Q: What does HSE give for a (100) thin film of Ag$_{8}$Au$_{3}$ (thickness ≈ 9 Å, indexed as {510} in the underlying cubic cell)?
A: The calculated band gap E$_{g}$ is 0.00 eV.

Task: estimate the GGA-PBEsol result for a (101)-oriented Co$_{2}$InNb$_{2}$ surface in P4/mbm (thickness t = 4.2 Å).
Answer: calculated band gap E$_{g}$ 0.00 eV